| Formula | Symmetry | Method | Volume [Å³ per atom] |
|---|---|---|---|
| VWMo₂ | #225 | r2SCAN meta-GGA | 15.1 |